Compound & Symmetry & Functional & Bulk modulus [GPa] \\
\hline
SnAlPtPdNiHf3Sb & Cm & DFT (r2SCAN) & 140 \\
CsHfV12Sn7Sb7 & P-6m2 & r2SCAN+rVV10 & 57 \\
BeMo2O4 & Pnma & r2SCAN+U & 198 \\
Al5Pd4Sc15 & R3m & DFT (r2SCAN) & 82 \\
Nb12N13 & I-4m2 & DFT (r2SCAN) & 329 \\
AlGa2N3 & Imm2 & DFT (r2SCAN) & 201 \\
ZrMgSb & P4/nmm & r2SCAN+rVV10 & 77 \\
Co3VHf2 & R-3m & DFT (r2SCAN) & 200 \\
LaCsO2 & R-3m & DFT (r2SCAN) & 71 \\
IrTiLa2O6 & P21/c & DFT (r2SCAN) & 189 \\
ScZr2PS4 & R-3m & DFT (r2SCAN) & 39 \\
BaYS2 & R-3m & DFT-PBEsol & 71 \\
Ga2MgSiAs4 & I-42m & r2SCAN+rVV10 & 71 \\
Y6WO12 & R-3 & DFT (r2SCAN) & 156 \\
WZn3O6 & I-42m & r2SCAN+rVV10 & 145 \\
monoclinic MoY2O6 & - & DFT (r2SCAN) & 126 \\
PbY2S4 & Cmcm & DFT (r2SCAN) & 63 \\
SnHf2ScRb4SbO12 & P3m1 & DFT-PBEsol & 144 \\
TiSi15C16 & P3m1 & DFT (r2SCAN) & 222 \\
rock salt terbium phosphide & - & DFT (r2SCAN) & 91 \\
Ir10Cu2Au16Be12Cd2Al3 & Cm & DFT (r2SCAN) & 175 \\
TlO2H & P21/c & r2SCAN+rVV10 & 112 \\
ordered MgHf0.5Ti0.5N2 & P2/m & r2SCAN+rVV10 & 209 \\
Cu2Si5O11 & P2221 & r2SCAN+U+rVV10 & 29 \\